Simulation summary

Compound & Case & Method & Remark & Result \\
\hline
4-atom magnesium cluster on the (111) surface of silver & most stable isomer not lying flat on the surface & r²SCAN+rVV10 & - & minimum Mg–Mg distance within the cluster 3.01 angstrom; nearest-neighbor distance to a surface Ag atom 2.69 angstrom; Bader net charge on the supported cluster (positive = electron-deficient) 2.52 e; net Hirshfeld spin moment of the cluster 0.0 μB; E_adh, frozen free-cluster reference (positive = bound) 4.21 eV \\
Mg5 adsorbed on single-layer 1T-HfS2 & most stable flat-lying geometry & r²SCAN+rVV10 & the flat form isn't level & minimum Mg–Mg distance within the cluster 2.87 angstrom; nearest-neighbor distance to a surface S atom 2.46 angstrom; net Hirshfeld spin moment of the cluster 0.0 μB; E_adh, frozen free-cluster reference (positive = bound) 5.80 eV \\
Mg_4 cluster on monolayer MoSe2 & most stable flat-lying geometry & r²SCAN+rVV10 & - & minimum Mg–Mg distance within the cluster 3.11 angstrom; nearest-neighbor distance to a surface Se atom 2.82 angstrom; Bader net charge on the supported cluster (positive = electron-deficient) 2.57 e; net Hirshfeld spin moment of the cluster 0.0 μB; E_adh, frozen free-cluster reference (positive = bound) 2.37 eV \\
Mg_4 on H-terminated Si(100)-(2×1), one H per dimer atom & most stable flat-lying geometry & r²SCAN+rVV10 & - & minimum Mg–Mg distance within the cluster 2.94 angstrom; nearest-neighbor distance to a surface H atom 2.33 angstrom; net Hirshfeld spin moment of the cluster 0.0 μB; E_adh, frozen free-cluster reference (positive = bound) 2.17 eV \\